First-principles data

r²SCAN+U predicts that the (11-1) surface of Ba2LaMoO6 in C2/m (ending in O over LaMoO2, from the bulk band edges) has a CBM depth below vacuum of 2.80 eV.
r²SCAN+U predicts that the (1 1 -1) surface plane of FeCuAg2F7 in C2/c (terminated by 2 F, with F beneath, from the bulk band edges) has a CBM depth below vacuum of 5.29 eV.
r²SCAN with HSE06 band edges gives the point defect Li_i in ilmenite-type lithium niobate in R-3 (in the growth that favours it most) (remark: further charges may be stable) an E_form (E_F at midgap) of -0.80 eV.
r2SCAN meta-GGA gives the (2 1 0) surface plane of rock salt mercury selenide (terminated by half a plane of HgSe, with HgSe beneath) a workfunction of 5.11 eV.